Computed values

cubic NaMoGa$_2$F$_6$ (space group No. 225)
functional: PBEsol
electron band mass: 0.50 m_0

tetragonal GeSnC (space group No. 109)
functional: HSE12
V/N: 18.1 Å³ per atom

orthorhombic Ag$_5$Al$_4$ (space group No. 71)
functional: r2SCAN
density of electronic states g(E) within roughly 0.2 eV on either side of the Fermi level: 0.336 states/eV per atom

tetragonal Zr$_2$RuGe$_2$ (space group No. 127), +0.5% uniaxial deformation along [110]
functional: r2SCAN
mean transverse strain ε$_{trans}$: -0.132 %

Rb5AgAs2 (space group R-3m)
functional: PET-OMat-S+D3(BJ) (machine-learned potential)
V/N: 35.5 Å³ per atom

CsCl-type TiRu, shear strain of +6.75% between the [110] and [001] directions
functional: PBEsol
remark: doubtful: two programs disagree under PBEsol
n at 589 nm: 4.987
optical constant k at λ = 193 nm: 2.647

triclinic C$_{14}$H$_{14}$N$_4$O$_6$ (space group No. 2), at a pressure of 2 GPa
functional: LDA
computed E$_g$ (direct): 1.957 eV

orthorhombic ordered Ba$_{0.5}$Sr$_{0.5}$MgIn$_3$ (space group No. 21)
functional: PET-OMat-S (machine-learned potential)
V/N: 29.6 Å³ per atom